Calculated properties

wurtzite AlN (space group P63mc), Ge on Al's site next to Mg on Al's site, charge +1, spin 1/2, about Cs symmetry, nucleus: Al with 4 N at 1.89 Å, 2.86 Å from the atom with the most spin; HSE (remark: the isotropic part lacks core polarization); principal ²⁷Al hyperfine value (smallest in size): 8.76 MHz; principal ²⁷Al hyperfine value (middle in size): 8.76 MHz; principal ²⁷Al hyperfine value (largest in size): 10.0 MHz